{"compound": "intermediate in the aqueous cleavage of the Si-H bond of Si(SiH3)2(OH)-H (a cluster model of silicon) by HF2⁻ with NH4⁺", "system": "3 further explicit waters, etchant at 1 mol/L, its parts already together, associative path; at this point: adduct", "method": "B3LYP-D4/C-PCM", "Si–H distance to the leaving group [Å]": 1.483, "new Si–F bond length [Å]": 1.823, "angle subtended at the central atom by the added group and the leaving group [degrees]": 89}
{"compound": "non-crystalline Ga2O3", "system": "O atom (bonded to 3 Ga; 2.55 Å from the defect) at an O vacancy holding one H (charge -1; as H on metal; the missing O was bonded to 3 Ga; nearest metals Ga at 1.4 Å, Ga at 1.7 Å, Ga at 2.1 Å, Ga at 3.1 Å and Ga at 3.5 Å)", "method": "HSE06 on r2SCAN geometries", "remark": "such values missed their lab check; a learned potential made the glass; metals trap two of the electrons", "¹⁷O quadrupolar coupling constant C_Q [MHz]": 5.39}
{"compound": "titanium substituted for aluminum at the coincidence interface of RuAl(110) and oxygen-terminated alpha-quartz SiO2(0001)", "system": "solute in place of Al, 0.8 Å away from the interface plane, areal density one solute per 1.26 nm², 10:6 cell matching, rotation angle 0°, SiO2 in-plane strains of 1.1% and -1%", "method": "r²SCAN", "remark": "not checked against measurements; an idealized interface, with no sites tried inside the SiO2; the partner has distorted; may not be fully relaxed; the host has moments that may be an artifact; the interface was relaxed in a higher electronic state", "E_seg vs. substitutional solute in bulk RuAl (E_seg < 0: segregation favored) [eV]": 0.08}
{"compound": "interstitial H near the interface of SiO2 on relaxed Si0.25Ge0.75(001)", "system": "1.5 Å into the amorphous SiO2 from interface 2, bonded to 1 O at charge +1, bonded to 1 Si at charge -1, Fermi level at the VBM of Si0.25Ge0.75, against H2 molecules", "method": "HSE06", "remark": "one site in one model; its depth differs with its charge; not checked against measurements", "E^f (q = -1) [eV]": 1.94}
{"compound": "nickel monosilicide (NiSi)", "space_group": "Pnma", "system": "C at an interstitial site (C_i), lowest-energy site, diamond reference for C", "method": "r2SCAN+rVV10 on rescaled r2SCAN geometries", "remark": "not checked against measurements", "E_sol (no ZPE) [eV]": 3.17}
{"compound": "non-crystalline In–Ga–Zn oxide with [In]:[Ga]:[Zn] = 2:1:1", "system": "O atom (of a hydroxyl; neighbours Zn at 2.08 Å (which has 4 O), In at 2.17 Å (6 O), Zn at 2.21 Å (6 O); H at 0.972 Å; 0.97 Å from the defect) at interstitial H (charge +1; as a hydroxyl; nearest metals Zn at 2.5 Å, In at 2.6 Å, Zn at 2.7 Å, Ga at 2.9 Å and Zn at 2.9 Å)", "method": "r²SCAN", "remark": "not checked against measurements; a learned potential made the glass; includes a lasting rearrangement of the glass; without the cell's charged background, about 0.2 eV higher per unit of positive charge; with the core hole its sign may differ", "initial-state oxygen 1s core-electron binding energy minus its mean value in the film without defects [eV]": 1.12, "initial-state O 1s core-level binding energy shift relative to the same atom in the defect-free structure [eV]": 0.93}
{"compound": "an O vacancy with added N near the interface of amorphous ZrO2 on amorphous SiO2", "system": "0.3 Å into the amorphous ZrO2 from interface 1", "method": "TASK", "remark": "one site in one model; the same calculation in HSE06 missed its lab check", "+1/-1 CTL referenced to the VBM of amorphous ZrO2 [eV]": 1.02}
{"compound": "amorphous gallium zinc oxide with an atomic Ga:Zn ratio of 1:1", "system": "O atom (bonded to 2 Ga and 2 Zn; 3.97 Å from the defect) at interstitial H (charge +1; as a hydroxyl; nearest metals Ga at 2.4 Å, Zn at 2.5 Å, Ga at 2.6 Å, Zn at 3.1 Å and Zn at 3.1 Å)", "method": "r²SCAN", "remark": "not checked against measurements; a learned potential made the glass; includes a lasting rearrangement of the glass; without the cell's charged background, about 0.2 eV higher per unit of positive charge; with the core hole its sign may differ", "initial-state oxygen 1s core-electron binding energy minus its mean value in the film without defects [eV]": 0.83, "initial-state O 1s core-level binding energy shift relative to the same atom in the defect-free structure [eV]": 0.12}
{"compound": "non-crystalline In–Ga–Zn oxide with [In]:[Ga]:[Zn] = 1:4:1", "system": "Ga atom (bonded to 4 O at 1.79 to 2.00 Å), defect-free, melt-quenched sample 3", "method": "r²SCAN", "remark": "such values missed their lab check; a learned potential made the glass", "⁷¹Ga quadrupole coupling constant (C_Q) [MHz]": 28.2, "electric field gradient asymmetry parameter": 0.23}
{"compound": "a shorted capacitor of wurtzite Al0.86Sc0.14N (0001) between Ir(111) electrodes", "system": "8 cation planes thick, ordered alloy with zigzag chains of the rarer cation, fcc Ir strained to fit the film, abrupt single-domain model, planes counted from the interface that the polarization points away from", "method": "r2SCAN+rVV10", "remark": "not checked against measurements", "N(EF) in cation plane 1 [per eV per cation]": 0.022, "N(EF) in cation plane 2 [per eV per cation]": 0.0018, "N(EF) in cation plane 3 [per eV per cation]": 0.00029, "N(EF) in cation plane 4 [per eV per cation]": 4.3e-05, "N(EF) in cation plane 5 [per eV per cation]": 0.00011, "N(EF) in cation plane 6 [per eV per cation]": 0.00061}
{"compound": "Ge in place of one Ti atom in the top plane of the Ti(0001) surface", "method": "RPBE on rescaled rev-vdW-DF2 geometries", "remark": "the same calculation in rev-vdW-DF2 missed its lab check on pure metals; magnetic, but relaxed without spin", "E_f(Ge_Ti) with respect to solid Ge and Ti [eV]": -2.11, "energy of the impurity at this site relative to the same kind of site 4.5 Å deep (negative means more stable here) [eV]": -0.72}
{"compound": "α-cristobalite SiO2(101) with a single-silanol density of 4.9 nm⁻²", "system": "reaction Sn-O-H* + SiH3(NiPr2) → Sn-O-SiH3* + HNiPr2 (next cycle's ligand exchange; following O-H* + SnCl4 → O-SnCl3* + HCl and then O-SnCl3* + H2O → O-SnCl2(OH)* + HCl and then O-SnCl2(OH)* + H2O → O-SnCl(OH)2* + HCl and then O-SnCl(OH)2* + H2O → O-Sn(OH)3* + HCl; the grafted Sn is bonded to one O and one OH of the surface), in-plane supercell area of 1.63 nm²", "method": "HSE06-D3(BJ)//r2SCAN+rVV10", "remark": "not checked against measurements; other bonds change too; the starting surface has a lower form", "E_rxn (non-interacting reactants to non-interacting products) [eV]": -1.10, "reaction energy ΔEr before product desorption, referenced to the separated reactants [eV]": -1.96, "ΔE_des (gaseous product) [eV]": 0.86}
{"compound": "GaN(0001) with three F for every four top Ga atoms", "system": "ligand transfer F* + Si(CH3)4 → CH3* + SiF(CH3)3, which hands CH3 to a top Ga atom (originally bonded to 3 N and 3 F), surface area of 1.40 nm² per cell", "method": "rev-vdW-DF2//r2SCAN+rVV10", "remark": "r2SCAN+rVV10 missed its lab check on barriers; a higher saddle may lie on the way; a more strongly bound state lies off this path; other bonds change too; the polar slab has an unscreened field", "overall activation barrier including product desorption (maximum energy increase from any state to a subsequent one) [eV]": 0.58}
{"compound": "Si(110) surface with each topmost Si atom bonded to one H atom", "system": "etch step (*Si)SiF3 → *SiF + SiF2(g) (SiF2 leaving; once the site has reacted with 2 HF), simulation cell of 1.25 nm²", "method": "transition-state theory on RPBE//r2SCAN+rVV10", "remark": "r2SCAN+rVV10 missed its lab check on barriers; a lower path may exist", "base-10 logarithm of the rate constant k (s⁻¹) for crossing the activation barrier at 25 °C": -11.5, "base-10 logarithm of the rate constant k (s⁻¹) for crossing the activation barrier at 250 °C": -0.8, "base-10 logarithm of the rate constant k (s⁻¹) for crossing the activation barrier at 600 °C": 5.0}
{"compound": "RuCp2 adsorbed on TiN(111), with a full layer of F in the places of the next N", "system": "molecular adsorption, coverage 1.08 nm⁻²", "method": "vdW-DF2", "remark": "not checked against measurements; an idealized termination", "electronic adsorption energy ΔE_ads, exothermic negative [eV]": -0.45}
{"compound": "MoSi2", "space_group": "I4/mmm", "system": "dissolved La, rich limits set by the pure elements or spontaneous vacancies, ignoring other compounds", "method": "r²SCAN", "remark": "this method missed its lab check; may not be converged with the cell's size; this route is in doubt", "equilibrium Ea for Si-vacancy-assisted diffusion from the ground-state site, Mo-rich [eV]": 1.20, "activation energy for Si-vacancy-mediated diffusion at equilibrium under Si-rich conditions, referenced to the most stable site [eV]": 1.90}